Simulation summary

crystal	case	functional	remark	P_min (q = +1, EF at VBM), lowest principal value of the elastic dipole tensor Pij (P > 0 for expansion) [eV]	middle principal elastic dipole moment at charge +1, Fermi level at VBM (sign convention: positive expands the crystal) [eV]	maximum eigenvalue of the elastic dipole tensor Pij for q = +1 and EF = E_VBM (positive = expansive) [eV]
4H-silicon carbide	Si-on-C antisite defect adjacent to a Si-on-C antisite defect (Si_C–Si_C), most stable geometry for each charge state	DD-r2SCAN	not checked against measurements	29.0	47.9	50.4